Calculated properties

Sc3HfCu2 in P4/mmm, (110) surface, 6.8 Å film
functional: r2SCAN+SOC
remark: doubtful: it includes the strain energy of another functional's geometry
surface energy σ: 1.48 J m⁻²

Y₂ScGe₂ in P4/mbm, (100) facet, slab thickness = 14.5 Å
functional: PBEsol
DOS near EF (about ±0.2 eV): 0.849 states/eV per atom